Computed values

- MgO [Fm-3m], Al on Mg's site next to a vacancy of Mg, charge +1, spin 1, about C2v symmetry, nucleus: Mg with 6 O at 2.04 to 2.15 Å, 2.15 Å from the atom with the most spin, mean of 4 alike: PBEsol on HSE06 geometries (remark: the isotropic part lacks core polarization) ²⁵Mg isotropic hyperfine coupling constant 1.11 MHz, anisotropic ²⁵Mg hyperfine coupling constant b (A∥ = a + 2b) -0.04 MHz